According to r2SCAN+U, Na3Li3CoCl8 (R-3m) has a mean Co spin moment together with the spin it induces in its surroundings of 3 Bohr magnetons.
At the r2SCAN shifted to the HSE06 gap level, V₂TiBi₆O₁₆ (C2, No. 5) shows a long-wavelength refractive index of 2.29, an optical permittivity ε_opt of 5.23, a RI at 589 nm of 2.37, a Δn(λ → ∞) of 0.073, a birefringence (λ = 589 nm) of 0.082 and an Abbe number V_d of 20.
According to r2SCAN+rVV10, AlInAgSe₄ (I4̄, No. 82) has a nearest-neighbour Al–Se distance of 2.40 angstrom, a nearest-neighbour Ag–Se distance of 2.59 angstrom and a nearest-neighbour In–Se distance of 2.60 angstrom.
According to DFT (r2SCAN), AgBaO₂ (P4/mmm, No. 123) has a ħω_p (intraband, unscreened) of 4.29 eV, a lowest principal unscreened plasma frequency of 0.41 eV, an energy of the lowest plasmon mode of 2.37 eV, an onset of interband transitions of 1.44 eV, a width Δ(ħω) of the transparency band above the plasmon of 0.00 eV and a total solar absorptance of an opaque surface of 55 %.
At the r2SCAN+rVV10 level, TaAgRb₂Te₄ (Fddd, No. 70) shows a V_zz at the Rb nucleus of 1.01 ×10²¹ V/m², a η_Q(Rb) of 0.47, an unsigned quadrupole coupling constant (QCC) of Rb of 3.26 MHz, a highest Rb NQR frequency of 1.69 MHz, a V_zz at the Ag nucleus of -3.98 ×10²¹ V/m² and a η_Q(Ag) of 0.22.
According to r2SCAN+U shifted to the HSE06 gap, MnPO₄ (C2/c, No. 15) has a calculated absorption onset energy minus bandgap of 0.02 eV, a threshold energy for direct absorption of 10 per micrometer of 3.41 eV, an α_direct at λ = 589 nm of 0.00 per μm and a η_max of an ideal 0.5 μm thick solar cell (direct transitions only) of 7.5 %.
At the r2SCAN shifted to the HSE06 gap level, CaGa2SnO6 (R3) shows an index of refraction at 589 nm for light polarized perpendicular to the c-axis of 1.98 and a refractive index n_c at 589 nm of 1.94.
According to DFT (r2SCAN), InRh₂CoB (P4/mmm, No. 123) has a V_zz at the Co nucleus of -9.65 ×10²¹ V/m², a η_Q(Co) of 0.08, an unsigned quadrupole coupling constant (QCC) of Co of 98.0 MHz, a highest Co NQR frequency of 21.0 MHz, a V_zz at the Rh nucleus of -4.69 ×10²¹ V/m² and a η_Q(Rh) of 0.10.